First-principles data

* ZnLaSb [P4/nmm, tetragonal]: DFT (r2SCAN) ΔE_f -0.69 eV atom⁻¹
* zavaritskite (bismuth oxide fluoride) [P4/nmm, tetragonal]: r²SCAN+rVV10 ΔE_f -2.01 eV atom⁻¹
* YPO4 [Cmcm]: DFT (r2SCAN) ΔE_f -3.28 eV atom⁻¹
* Sn4NdSb4 [P-3m1, trigonal]: r²SCAN+rVV10 ΔE_f -0.29 eV atom⁻¹
* ZnLu2BaO5 [Immm, orthorhombic], spin-restricted: DFT-PBE ΔE_f -2.78 eV atom⁻¹
* SnPtLaLi [F-43m, cubic]: DFT-PBE ΔE_f -0.83 eV atom⁻¹
* CaSrSi [Pnma, orthorhombic]: LAK ΔE_f -0.42 eV atom⁻¹
* Ag5Hg2Cl9 [P-1]: DFT (r2SCAN) ΔE_f -0.68 eV atom⁻¹
* Zn2(PO4)(OH) [P-1]: DFT-PBE ΔE_f -1.72 eV atom⁻¹
* Sr2SiO4 (distrontium silicate) [C2/m, monoclinic]: DFT-PBE ΔE_f -2.98 eV atom⁻¹; vs expt.: Sr2SiO4 (phase not stated): formation enthalpy -2304.5 kJ/mol (298 K)
* NaSi2BO6 [P-4, tetragonal]: DFT (r2SCAN) ΔE_f -2.75 eV atom⁻¹
* MoSCl [P-1, triclinic]: rev-vdW-DF2 ΔE_f -0.99 eV atom⁻¹